Compound & Case & Functional & Remark & ¹⁷O quadrupolar coupling constant C_Q [MHz] \\
\hline
amorphous InGaZnO$_4$ with a low mass density of 4.75 g cm⁻³ & O atom (bonded to 2 In and 1 Ga at 1.84 to 2.41 Å), quenched structure 2, no defects & r²SCAN with semicore states & such values missed their lab check; a learned potential made the glass & -4.70 \\